DFT results

| formula | space group | method | remark | E_mix (ref. LaPt4Al3 and LaPd4Al3, both R-3m) [meV per atom] |
|---|---|---|---|---|
| Al6 La2 Pd7 Pt1 | No. 6 | WC | doubtful: it includes the strain energy of another functional's geometry | 8.701 |